Sb2OS2 (C2/m): calculated and measured properties

Density. Calculations give 4.9 g/cm³ with r2SCAN+rVV10, 4.915 g/cm³ with HSE06+D3, 4.706 g/cm³ with r²SCAN and 4.93 g/cm³ with r2SCAN+D3(BJ). Measurements give 4.68 g/cm³ (kermesite).